First-principles data

- PH2 adsorbed on Al/Ni-terminated NiAl(110): r2SCAN+rVV10//rev-vdW-DF2 (remark: the same calculation in rev-vdW-DF2 missed its lab check) formation energy (against PH3(g) and H2(g)) -1.20 eV